Computed values

HSE06 gives SrAuO₂ in C2/m, no. 12 a shortest bond length from Sr to its first coordination sphere of 2.578 Å and a longest Sr bond length in the first coordination shell of 2.610 Å. r²SCAN gives Sr₁₂Si₃GeO₄ in Pm, no. 6 a shortest bond length from Sr to its first coordination sphere of 2.563 Å and a longest Sr bond length in the first coordination shell of 2.566 Å.